DFT results

Within transition-state theory with Eckart tunneling on r2SCAN-D4//ωB97X-D3(BJ), the gas-phase reaction Hf(CH3O)(MeCp)2(CH3) + Si(NH2)4 → Hf(NHSi(NH2)3)(MeCp)2(CH3) + CH3OH (second reactant: a molecular model of an amino group; surface modeled: silicon nitride) (remark: not checked against measurements) is found to have a log10 of the high-pressure-limit rate constant (cm³ molecule⁻¹ s⁻¹) at 100 °C of -25.3, a log10 of the high-pressure-limit rate constant (cm³ molecule⁻¹ s⁻¹) at 200 °C of -23.5, a log10 of the high-pressure-limit rate constant (cm³ molecule⁻¹ s⁻¹) at 300 °C of -22.2 and a log10 of the high-pressure-limit rate constant (cm³ molecule⁻¹ s⁻¹) at 400 °C of -21.4.

the aluminum vacancy on the aluminum-terminated (101) face of Ru2Al3 in the Os2Al3 structure (unreconstructed surface, lowest-energy termination) was studied in DFT-PBEsol (remark: the same calculation in r2SCAN missed its lab check on pure metals' adatoms; this ideal face wouldn't be stable in equilibrium; uses lower magnetic states in which it wasn't relaxed), where its migration energy along [010] equals 1.09 eV, its Ea of diffusion ∥ [010], formation energy included, stoichiometric crystal at 300 °C equals 2.11 eV, its activation energy for migration across [010] equals 1.74 eV and its total activation energy of diffusion (E_form + E_mig), direction perpendicular to [010], stoichiometric crystal at 300 °C equals 2.76 eV.

Within RPBE-D3//r2SCAN+rVV10, WF6 adsorbed on α-cristobalite SiO2(101) with 4.9 Si-CH3 per nm² (coverage 0.61 per nm², intact) (remark: not checked against measurements; at best metastable, as a reacted form is lower in r2SCAN+rVV10) is found to have an E_ads (negative for stable adsorption) of -0.29 eV.

The reaction H* + H* → H2(g) (recombinative desorption) at neighbouring atoms of two dimers in one row (Si-H and Si-H) on otherwise clean Si(001)-2x1, the first atom's dimer partner being one Sn atom (surface cell area 2.36 nm²) was studied in r2SCAN+rVV10, where its zero-point energy difference between transition state and initial state equals -0.11 eV and its change in zero-point energy on reaction to the separated products equals -0.16 eV.

Within r2SCAN+rVV10//rev-vdW-DF2, the reaction cyclo[C(CC)CCHCHCHCH]* → cyclo[C(CC)CCCHCHCH]* + H* on Ru(10-15) (remark: the same calculation in rev-vdW-DF2 missed its lab check) is found to have an energy barrier for the surface reaction from the adsorbed initial state of 0.68 eV.

Within r2SCAN with HSE06 band edges, the point defect C_{i} in GaN (at the chemical-potential limit giving the lowest formation energy, Δμ(C) = 0 eV (elemental reference)) (remark: a lower state may be missing; the defect may not keep this charge in a larger cell; not checked against measurements) is found to have a formation energy at the VBM for charge state -2 of 12.85 eV.

an isolated system of one neutral krypton atom and one neutral iridium atom (spin treatment: unrestricted, state: lowest found) was studied in scalar-relativistic r2SCAN, where its net unpaired electron count at an internuclear distance of 1.4 Å equals 1, its net unpaired electron count at an internuclear distance of 1.5 Å equals 1, its net unpaired electron count at an internuclear distance of 1.6 Å equals 1, its net unpaired electron count at an internuclear distance of 1.8 Å equals 1, its net unpaired electron count at an internuclear distance of 2 Å equals 1 and its net unpaired electron count at an internuclear distance of 2.2 Å equals 1.

Within one-shot HSE06 on r2SCAN+rVV10 orbitals and geometries, a free-standing (-111) slab of monoclinic (P21/c) HfO2 with 8 cation layers (4 O removed per 44 Å² of each surface, with 2 F added in place of each) (remark: not checked against measurements; the k-mesh can miss a band edge) is found to have an ionization energy averaged over both surfaces of 10.72 eV, an electron affinity averaged over both surfaces of 4.91 eV and a theoretical bandgap energy (counting any surface states) of 5.81 eV.

gaseous InMe2(OSiH3) was studied in PBE0-D3(BJ), where its In-C bond length (central atom to ligand) equals 2.131 Å, its In-O bond length (central atom to ligand) equals 2.017 Å, its IAO charge on the central In equals 1.13 e and its q(In) of the central atom from Bader analysis equals 1.41 e.

Within binary-encounter-Bethe (BEB) theory on Hartree-Fock orbitals with an ωB97M-V threshold, gaseous ZrCl4(NHMe2) (name: tetrachloro(dimethylamine)zirconium) (remark: not checked against measurements; Hartree-Fock's electronic state may differ from DFT's) is found to have a Maxwellian-averaged ionization rate coefficient at an electron temperature of 2 eV of 3.3e-16 m³/s, a Maxwellian-averaged ionization rate coefficient at an electron temperature of 3 eV of 3.5e-15 m³/s, a Maxwellian-averaged ionization rate coefficient at an electron temperature of 5 eV of 2.7e-14 m³/s and a Maxwellian-averaged ionization rate coefficient at an electron temperature of 10 eV of 1.5e-13 m³/s.

gaseous CH2tBu⁻ (singlet, anion of: neopentyl radical) was studied in ωB97X-D3(BJ), where its net charge on the CH2 group from Hirshfeld population analysis equals -0.61 e, its Hirshfeld partial charge on the carbon bearing no hydrogen equals -0.11 e, its minimum Hirshfeld group charge q(CH3) equals -0.11 e and its highest net charge on an individual CH3 group from Hirshfeld population analysis equals -0.09 e.

A Zn atom (bonded to 4 O; 3.96 Å from the defect) at interstitial H (charge +1; as a hydroxyl; nearest metals Ga at 2.5 Å, Zn at 2.5 Å, Ga at 2.7 Å, Ga at 3.4 Å and In at 3.4 Å) in a-InGaZnO4 obtained at a quenching rate of 270 K ps⁻¹ was studied in DFT-r2SCAN (remark: not checked against measurements; a learned potential made the glass; without the cell's charged background, about 0.2 eV higher per unit of positive charge; with the core hole its sign may differ), where its initial-state contribution to the Zn 1s binding energy shift from the average over Zn atoms in the defect-free film equals -0.68 eV and its initial-state Zn 1s core-level binding energy shift relative to the same atom in the defect-free structure equals 0.04 eV.